Computed values

Formula & Space group & Theory & Result \\
\hline
LiLa$_{3}$HfTiO$_{9}$ & P3c1 & hybrid DFT (HSE06) & theoretical lowest direct bandgap 5.11 eV; theoretical band gap with SOC 5.07 eV \\
Fr2AgInBr6 & Fm-3m & HSEsol & theoretical lowest direct bandgap 1.26 eV; density 5.79 g/cm^3; decomposition energy (negative if stable) 1 meV atom⁻¹ \\